Substitutional carbon neighboring fluorine at an interstitial site in diamond cubic silicon (charge -1, Cs but nearly C2v symmetry, local vibrational mode: the highest of 3) was studied in r2SCAN, where its wave number within the harmonic approximation equals 665 cm⁻¹, its harmonic vibrational frequency (64-site supercell, single k-point) equals 651 cm⁻¹ and its harmonic frequency with ¹³C substituted for ¹²C at the defect C atom equals 643 cm⁻¹.
Within r2SCAN+rVV10, the band of the O-H stretch of hydrogen-bonded OH bonded to Si (2 modes per cell) at the reacting site after the step O-H* + Si(nPr)(OMe)3 → O-Si(nPr)(OMe)2* + MeOH on amorphous SiO$_{2}$ with 4.1 OH/nm² (in-plane cell area of 1.5 nm²) (remark: such values missed their lab check in r2SCAN+rVV10; one small patch, and a learned potential made the glass; the product may have lower forms) is found to have an intensity-weighted centroid of the harmonic frequencies of 3424 cm⁻¹ and a harmonic wavenumber ν̃ of the deuterated analogue (D instead of H) of 2498 cm⁻¹.
The band of the symmetric Si-C stretch of CH3 bonded to Si (one mode per cell) at the reacting site after the step Ge-H* + SiMe3(NMe2) → Ge-SiMe3* + HNMe2 on Ge(100)-(2×1) with the dangling bond of each dimer atom saturated by H (in-plane cell area of 1.3 nm²) was studied in PBEsol (remark: the product may have lower forms), where its wave number (harmonic) equals 612 cm⁻¹.
The band of the N-N stretch of NH2 bonded to N (mixed with the skeletal bend at Mo bonded to four F and two N; one mode per cell) at the reacting site after the step N-MoF5* + N2H4 → N-MoF4(NHNH2)* + HF (earlier: MoF6 binds at N-H and loses F as HF; one surface proton had also moved) on (0001) surface of β-Si$_{3}$N$_{4}$ bearing 6.0 NH$_{2}$ and 6.0 NH per square nanometer (in-plane cell area of 1.5 nm²) was studied in PBEsol (remark: such values missed their lab check in r2SCAN+rVV10; the product may have lower forms), where its wave number (harmonic) equals 1215 cm⁻¹.
Within PBEsol at r2SCAN's lattice, interstitial C next to interstitial C in 4H-SiC in P63mc (4H polytype, charge +2, Cs symmetry, local vibrational mode: the 2nd highest of 4) is found to have a wave number within the harmonic approximation of 1375 cm⁻¹.
Within PBEsol, the band of the bend of OH bonded to two Hf (the 3rd highest in wavenumber of 3 such; one mode per cell) at the reacting site after the step O-H* + MoO2Cl2 → O-MoO2Cl* + HCl on HfO$_{2}$($\bar{1}$11) (monoclinic, hydroxylated, terminal OH 2.3/nm², bridging OH 2.3/nm²) (in-plane cell area of 1.3 nm²) (remark: such values missed their lab check in r2SCAN+rVV10; the product may have lower forms) is found to have a wave number (harmonic) of 618 cm⁻¹.
A substitutional boron impurity at the gallium site in zinc-blende gallium arsenide (charge 0, Td symmetry, local vibrational mode: the only one, 3-fold degenerate) was studied in RPBE at r2SCAN's lattice, where its harmonic vibrational frequency (64-site supercell, single k-point) equals 514 cm⁻¹.
Within RPBE at r2SCAN's lattice, a substitutional beryllium impurity at the gallium site neighboring a substitutional sulfur impurity at the oxygen site in monoclinic gallium oxide (charge +3, at a 6-fold site of Ga and a 4-fold site of O, C1 but nearly Cs symmetry, local vibrational mode: the 2nd highest of 3, an asymmetric O-S-O stretch) (remark: its lab check passed, but had no case like this; the structure may be metastable in r2SCAN) is found to have a wave number within the harmonic approximation of 865 cm⁻¹.
Within r2SCAN+rVV10, a gain peak (mostly the rock of CH3 bonded to N; the lower in wavenumber of 2 such) in the infrared difference spectrum (after less before, reacting groups only, field normal to the surface, 20 cm-1 line width) of the step Si-H* + Hf(NMe2)4 → Si-Hf(NMe2)3* + HNMe2 on Si$_{0.5}$Ge$_{0.5}$(100)-(2×1) at 1 ML H coverage (one H on each dimer atom) (in-plane cell area of 1.2 nm²) (remark: one random arrangement of the alloy; the product may have lower forms) is found to have a wave number (harmonic) of 1149 cm⁻¹.
Within RPBE at r2SCAN's lattice, hydrogen at an interstitial site neighboring the oxygen self-interstitial in alpha-alumina in R$\bar{3}$c (charge -1, C1 symmetry, local vibrational mode: the 2nd highest of 5, a bend or wag of H across its bond to O) is found to have a harmonic vibrational frequency (80-site supercell, single k-point) of 1256 cm⁻¹.